First-principles data

formula, system, functional, remark, result
HfSiO4 on Si(001), O atom (bonded to 1 Si at 1.62 Å and 2 Hf at 2.21 to 2.30 Å; 2.2 Å from the defect's centre; 5.3 Å into the amorphous HfSiO4 from the interface) at an O vacancy (charge 0; 5.7 Å into the amorphous HfSiO4 from the interface) in a stack, PBEsol ΔSCF on HSE06 geometries, atoms' shifts narrowly missed their lab check; one small model of the interface, "ΔE_B(O 1s) referenced to the average line position inside the a-HfSiO4 layer without the defect -0.55 eV; O 1s binding energy shift due to initial-state effects, relative to the line averaged over the interior of the amorphous HfSiO4 before the defect is introduced -0.29 eV; final-state contribution to the O 1s core-level shift relative to the mean line inside defect-free amorphous HfSiO4 -0.26 eV"
non-crystalline In–Ga–Zn oxide with [In]:[Ga]:[Zn] = 4:2:3, "O atom (neighbours Ga at 1.81 Å (which has 4 O), Zn at 1.91 Å (4 O), In at 2.24 Å (5 O); 3.52 Å from the defect) at an O vacancy holding one H (charge -1; as H on metal; the missing O was bonded to 2 In and 2 Zn; nearest metals In at 1.7 Å, In at 2.1 Å, Zn at 2.3 Å, Zn at 2.3 Å and In at 3.2 Å)", r²SCAN ΔSCF, "not checked against measurements; a learned potential made the glass; metals trap two of the electrons, and in HSE06 such forms are almost never as stable as charge +1; without the cell's charged background, about 0.2 eV higher per unit of positive charge", oxygen 1s core-level binding energy minus its mean value in the film without defects -0.32 eV
"Al2O3 (amorphous, 7.2 surface OH per nm²)", "O atom (bonded to C and Hf; O-C 1.42 Å, O-Hf 1.94 Å) of intact adsorbed Hf(OtBu)4, coverage 0.45 per nm²", r²SCAN ΔSCF on r²SCAN+rVV10 geometries, "not checked against measurements; one small patch, and a learned potential made the glass; the surface is metastable, as it has a lower form; partly dissociated, with a bond stretched by over 18%; a bond of the surface opens", core-level O 1s binding-energy shift (relative to O bonded to C and Hf in gaseous Hf(OtBu)4) -0.21 eV; initial-state part of the O 1s shift (relative to O bonded to C and Hf in gaseous Hf(OtBu)4) 0.47 eV; final-state (screening) part of the O 1s shift (relative to O bonded to C and Hf in gaseous Hf(OtBu)4) -0.68 eV
non-crystalline In–Ga–Zn oxide with [In]:[Ga]:[Zn] = 5:1:6, "O atom (of a hydroxyl; neighbours Zn at 2.11 Å (which has 5 O), In at 2.15 Å (5 O); H at 0.968 Å; 0.97 Å from the defect) at interstitial H (charge -1; as a hydroxyl; nearest metals In at 2.7 Å, Zn at 2.7 Å, Ga at 2.8 Å, Zn at 2.8 Å and Zn at 3.3 Å)", LAK ΔSCF on r²SCAN geometries, "a learned potential made the glass; it may ionize in a larger cell; metals trap two of the electrons, and in HSE06 such forms are almost never as stable as charge +1; without the cell's charged background, about 0.2 eV higher per unit of positive charge", oxygen 1s core-level binding energy minus its mean value in the film without defects 0.15 eV